DFT results

α-cristobalite SiO₂(101) surface with 4.9 single silanol groups/nm², reaction O-P(NMe2)2* + H2O → O-P(NMe2)(OH)* + HNMe2 (co-reactant's ligand exchange; following O-H* + P(NMe2)3 → O-P(NMe2)2* + HNMe2; the grafted P is bonded to one O of the surface), 1.63 nm² surface cell by transition-state theory on HSE06-D3(BJ)//r2SCAN+rVV10 (remark: r2SCAN+rVV10 missed its lab check on barriers; a higher saddle may lie on the way; a lower path may exist) → log10 of the pseudo-first-order rate constant (s⁻¹) for reaction of a free site with the gas at 1 Torr and 100 °C -12.0, log10 of the pseudo-first-order rate constant (s⁻¹) for reaction of a free site with the gas at 1 Torr and 200 °C -8.8, log10 of the pseudo-first-order rate constant (s⁻¹) for reaction of a free site with the gas at 1 Torr and 300 °C -6.7, log10 of the pseudo-first-order rate constant (s⁻¹) for reaction of a free site with the gas at 1 Torr and 400 °C -5.2, log10 of the rate constant (s⁻¹) for reaction from the adsorbed state at 100 °C -10.8, log10 of the rate constant (s⁻¹) for reaction from the adsorbed state at 200 °C -5.6